First-principles data

Crystal & Symmetry & System & Theory & Remark & Result \\
\hline
Mo$_2$SSe$_3$ & P$\bar{6}$m2 & point defect Sb$_\text{Mo}$ (site 1 of 3), on 1 of 12 sublattice sites & PET-OMat-S (machine-learned potential) & doubtful: it includes the strain energy of another functional's geometry & ΔE$_{sub}$ 4.5 eV \\
Mo$_3$NaS$_3$ & P6$_3$/m & (0001) slab, film thickness 4.4 Å & DFT (PBE) & - & IP 4.1 eV \\
Y3NbO7 & Cmcm & - & MACE-MPA-0 (machine-learned potential) & - & elastic Debye temperature θ$_D$ 513.3 K \\
Br$_3$Cl$_3$Cs$_2$Sn$_2$ & Amm2 & - & SCAN & - & electron effective mass 0.21 m_e \\
PbSSeZn & P6$_3$mc & (10$\bar{1}$0) slab, film thickness 6.8 Å & DFT (r2SCAN) & - & conduction band minimum below the vacuum level 3.3 eV \\
molybdenum mononitride (MoN) & P6$_3$/mmc & neutral point defect V$_\text{N}$, 32 atoms/cell & DFT (PBE) & - & average DOS within approximately ±0.4 eV of the Fermi level 0.448 states/eV per atom \\
bismuth oxysulfide (Bi$_2$O$_2$S) & I4/mmm & - & HSE03 & - & calculated band gap 1.4 eV \\
HfSSe & - & neutral point defect V$_\text{Se}$ in a sheet, 36 atoms/cell & hybrid DFT (HSE06) & doubtful: the step to a band edge, which was taken from another method's bands, may not hold here & conduction band minimum below the vacuum level 4.7 eV \\
NbVO5 & Cm & (010) surface, 9.3 Å film & SCAN & - & conduction band minimum below the vacuum level 5.1 eV \\
GaAl2Sb3 & Imm2 & (010) surface, 13.0 Å film & DFT (PBEsol) & - & IP 4.7 eV \\
rock-salt ScS & Fm-3m & (110) surface, 5.5 Å film & DFT (PBEsol) & - & average DOS within approximately ±0.2 eV of the Fermi level 0.596 states/eV per atom \\
HfZrTi2O8 & C222 & neutral Hf-on-Ti antisite, 36-atom cell, from the pure elements & WC & doubtful: it includes the strain energy of another functional's geometry & ΔE$_f$ -1.3 eV \\
Fe4CoPdNi2 & Amm2 & neutral Fe-on-Pd antisite, 32-atom cell & vdW-DF & - & average DOS within approximately ±0.4 eV of the Fermi level 1.020 states/eV per atom; degree of spin polarisation around E$_F$ -53.82 %; cell spin magnetic moment 56.46 μ_B; largest single-site spin moment (m$_{max}$) 2.700 μ_B \\
Mo$_3$Se$_4$Te$_4$W & P3m1 & point defect Bi$_\text{Te}$ (site 1 of 4), on 1 of 16 sublattice sites & PET-MAD-S 1.6 (machine-learned potential) & doubtful: it includes the strain energy of another functional's geometry & ΔE$_{sub}$ 0.9 eV \\
Pb$_4$S$_5$Sn & I4/mmm & (100) slab, film thickness 8.5 Å & DFT (LDA) & - & IP 4.8 eV \\
BrIIn$_2$O$_6$Sn$_2$ & Fmmm & - & DFT (PBE) & - & average volume per atom 18 Å^3/atom \\